First-principles data

When Sc₂NiIrIn₄ (space group No. 38) is calculated with r²SCAN, the scandium 3d occupation number per atom is 1.7, the occupied Sc 3d band center relative to the Fermi level is -1.90 eV, the nickel 3d occupation number per atom is 8.9, the occupied Ni 3d band center relative to the Fermi level is -1.79 eV, the iridium 5d occupation number per atom is 8.2 and the occupied Ir 5d band center relative to the Fermi level is -2.58 eV.